With PBE, we obtain for YPt₂Ga (space group Pnma) a rigidity modulus of 41.5 GPa and a Young's modulus E of 112 GPa. Calculations on KMoSe₂ (space group Cmmm) (spin polarization neglected) with r2SCAN yield a V/N of 27.1 Å³ per atom. Calculations on lithium iron(III) oxide (LiFeO₂) (space group P2₁) (transition: Néel) with r²SCAN+U fit to orders yield a mean-field Néel temperature T_N from energy mapping of 1061 K, a paramagnetic Curie temperature θ_p by total-energy mapping of magnetic orders of -1102 K, a magnon bandwidth from energy mapping of 114 meV and a magnon velocity from energy mapping of 33.4 km/s. Calculations on RbMn2AlO6 (space group P-31c) with HSE06 yield a calculated band gap of 4.16 eV. Calculations on SrAgSF (space group P4/nmm) with HSEsol yield a calculated band gap of 2.27 eV. With r²SCAN+rVV10, we obtain for W₃Se₂Br₁₂ (space group C2/m) a V/N of 29.0 Å³ per atom. With HSE06, we obtain for OsSb2Te (space group C2) a calculated band gap of 0.37 eV. With r2SCAN, we obtain for LiCrVS3 (space group Fddd) a ρ_calc of 3.61 g/cm³, a decomposition energy (negative if stable) of 49 meV per atom and an atomisation energy per atom of 4.35 eV/atom.